Computed values

r2SCAN meta-GGA gives ordered CsGe0.5Si0.5 (Ibca, #73) a density of 3.97 g/cm³, an energy above competing phases of 19 meV/atom and a cohesive energy of 2.70 eV/atom. r2SCAN meta-GGA gives C4Fe2NaY (Amm2, #38) a density of 4.46 g/cm³, an energy above competing phases of 211 meV/atom, a cohesive energy of 5.57 eV/atom and a states at Fermi level of 0.34 per eV per atom. r2SCAN meta-GGA predicts that BeCd4O5 (P-421m, #113) has a density of 7.50 g/cm³, an energy above competing phases of 36 meV/atom, a cohesive energy of 3.79 eV/atom and a states at Fermi level of 0.02 per eV per atom. In the lab, RbAu (CsCl type, Pm-3m) shows a density of 6.78 g/cm³. r2SCAN meta-GGA gives rubidium auride (RbAu) (Fm-3m, #225) a density of 5.57 g/cm³, an energy above competing phases of 75 meV/atom and a cohesive energy of 2.33 eV/atom. r2SCAN meta-GGA predicts that NaO4RbRu (P-6c2, #188) has a density of 4.28 g/cm³ and a cohesive energy of 4.18 eV/atom. r2SCAN meta-GGA gives SrMo2O5 (P-1) a density of 5.29 g/cm³, an energy above competing phases of 50 meV/atom and a cohesive energy of 5.86 eV/atom. r2SCAN+D4 predicts that ScOBr (Pmmn) has a density of 3.83 g/cm³ and an energy above competing phases of -32 meV/atom. r2SCAN meta-GGA predicts that AlTi2V (P42/mmc, #131) has a density of 4.51 g/cm³, an energy above competing phases of 82 meV/atom, a cohesive energy of 4.62 eV/atom and a states at Fermi level of 1.07 per eV per atom. r2SCAN+rVV10 gives BiSe6Si2 (P63/mcm, #193) a density of 5.16 g/cm³, an energy above competing phases of 191 meV/atom, a cohesive energy of 3.42 eV/atom and a states at Fermi level of 0.19 per eV per atom. r2SCAN meta-GGA predicts that ScIn3O3 (R3) has a density of 6.12 g/cm³, an energy above competing phases of 56 meV/atom, a cohesive energy of 4.81 eV/atom and a states at Fermi level of 0.14 per eV per atom. r2SCAN+rVV10 gives B7Br3Cl3CoMnMo4N7NiS7Se (P-3, #147) a density of 3.97 g/cm³, an energy above competing phases of 27 meV/atom and a cohesive energy of 5.36 eV/atom. r2SCAN+rVV10 predicts that RhOSe (P-3m1) has a density of 6.69 g/cm³, an energy above competing phases of 313 meV/atom, a cohesive energy of 4.24 eV/atom and a states at Fermi level of 0.05 per eV per atom. r2SCAN+U predicts that O6TiVZr (C2, #5) has a density of 4.81 g/cm³ and an energy above competing phases of 49 meV/atom. r2SCAN+rVV10 gives Hf4S5 (Pmn21, #31) a density of 8.84 g/cm³, an energy above competing phases of 45 meV/atom, a cohesive energy of 6.40 eV/atom and a states at Fermi level of 0.21 per eV per atom. r2SCAN meta-GGA predicts that BaMn3S4 (R-3m, #166) has a density of 4.35 g/cm³, an energy above competing phases of 201 meV/atom and a cohesive energy of 4.21 eV/atom. r2SCAN+U predicts that NiO5Sc2 (C2/m, #12) has a density of 4.21 g/cm³ and an energy above competing phases of 282 meV/atom.